r²SCAN run on ordered Na₂W₀.₆₂₅Mo₀.₃₇₅O₄ (P4̄3m, no. 215), metal: Na, role: anode finished: V_avg (vs. Na, lower cutoff 0.05 V) = 0.91 V, capacity for sodium uptake on discharge to 0.05 V = 123 mAh/g, ΔV/V0 after Na uptake to a lower cutoff of 0.05 V = 4 %